Computed values

NbI2Br2 (Cm)
functional: r2SCAN
r2SCAN-calculated ε_inf: 6.88

Mn3Fe4Co (R-3m)
functional: r2SCAN
maximum on-site magnetic moment: 3.58 Bohr magnetons
magnetization: 2.73 T
spin polarization ratio at the Fermi energy (absolute value): 59 %
energy advantage of parallel spin alignment over the best alternative arrangement: 66 meV per magnetic atom

Cs3InSn4 (Cmc21)
functional: HSE06
calculated band gap: 1.2 eV

CsMoP2Se7 (C2)
functional: r2SCAN
volumetric mass density: 4.09 g/cm3
decomposition energy (negative if stable): 72 meV atom⁻¹
cohesive energy (E_coh): 3.26 eV per atom

AcCdInO4 (P4/nmm)
functional: r2SCAN
net spin moment: 0.0 Bohr magnetons per atom

Pb2Bi2O4S (Cmmm)
functional: rev-vdW-DF2
E_form: -1.0 eV per atom

CsInSn2Se6 (P1)
functional: HSE06
calculated lowest direct bandgap: 2.24 eV

ZrBr (R-3m)
functional: r²SCAN+rVV10
E_form: -1.2 eV per atom

B2 VMn
functional: PBE
modulus of rigidity: 122 GPa
Young's modulus of elasticity: 314 GPa

Ta3IrB6 (Amm2)
functional: PBE
E_form: -0.6 eV per atom

GdSc2B6 (C2/m)
functional: r2SCAN
mean atomic volume: 11 Å^3/atom

trirutile Bi2MgO6
functional: r²SCAN+rVV10
volumetric mass density: 7.88 g/cm3
decomposition energy (negative if stable): 13 meV atom⁻¹
cohesive energy (E_coh): 4.12 eV per atom

ErAgGe (P-62m)
functional: PBE
remark: 4f moments left out
net spin moment: 0.0 Bohr magnetons per atom

HS2O4Cl3 (P-1)
functional: r²SCAN+D4
E_form: -0.8 eV per atom

SbXeF9 (P1)
functional: r2SCAN
calculated lowest direct bandgap: 3.21 eV

Ni2BeSi (Fm-3m)
functional: r2SCAN
E_form: -0.5 eV per atom

CuSnTa2Se4 (R3m)
functional: r2SCAN
E_form: -0.6 eV per atom

LiSn2N3 (Cmc21)
functional: r2SCAN
mean atomic volume: 14 Å^3/atom

Nb2V2O7F5 (Cm)
functional: r²SCAN+rVV10
E_form: -2.9 eV per atom

Ti3VGa4 (P4/mmm)
functional: PBE
net spin moment: 0.0 Bohr magnetons per atom

PbHgF3 (I4/mmm)
functional: r2SCAN
mean atomic volume: 17 Å^3/atom

Zn4MnN4F (I-4), transition: Curie
functional: r²SCAN linear response
paramagnetic Curie temperature θp from linear-response theory: 50 K

Bi4Si3O12 (I-43m)
functional: PBE
E_form: -1.8 eV per atom

KLiS (P63/mmc)
functional: r2SCAN
E_form: -1.4 eV per atom

D011 NiAl3
functional: r2SCAN
volumetric mass density: 4.05 g/cm3
cohesive energy (E_coh): 4.27 eV per atom
DOS(EF): 0.264 per eV per atom
observed: density = 3.95 g/cm³ (ε)

spinel ZnAl2Se4
functional: r2SCAN
net spin moment: 0.0 Bohr magnetons per atom

PtRhTe3 (R-3m)
functional: r²SCAN+rVV10
E_form: -0.4 eV per atom

Sm2Lu2BiSb (I4mm)
functional: PBEsol
f-electron excitation energy to the unoccupied bands in the Hubbard-I approximation: 5.7 eV

Rb3As7 (R3m)
functional: r²SCAN+rVV10
volumetric mass density: 3.56 g/cm3
decomposition energy (negative if stable): 100 meV atom⁻¹
cohesive energy (E_coh): 2.75 eV per atom

Ba3SnS5 (I4/mcm)
functional: HSEsol
mean atomic volume: 28 Å^3/atom

MnSbF8 (C2/c)
functional: r²SCAN+U+rVV10
volumetric mass density: 4.28 g/cm3
decomposition energy (negative if stable): 34 meV atom⁻¹

GdHfRe4 (P63mc)
functional: r2SCAN
mean atomic volume: 18 Å^3/atom